a (110)-oriented BaPtIn2 surface (No. 63) (8.4 Å film) was studied in PET-OMat-S (machine-learned potential), where its E_surf equals 0.64 J/m2. Within PET-MAD-S 1.6 (machine-learned potential), a (110)-oriented ordered Sr0.5Ca1.5Zn surface (No. 99) (7.9 Å film) is found to have an E_surf of 0.57 J/m2.